Calculated properties

α-quartz SiO2 [P3221], B on Si's site next to Mg on Si's site, charge -2, spin 1/2, about C1 symmetry, nucleus: O with 1 B at 1.47 Å and 1 Mg at 2.00 Å, with the most spin
functional: HSE06
p contribution to the site's PAW-sphere spin magnetisation: 0.704 electrons

HfO2 [Pca21], interstitial H, charge 0, spin 1/2, about C1 symmetry, nucleus: O with 4 Hf at 2.11 to 2.25 Å, 2.58 Å from the atom with the most spin
functional: HSE06
remark: this charge is never the stable one; the electron may be partly the host's own
p contribution to the site's PAW-sphere spin magnetisation: 0.012 electrons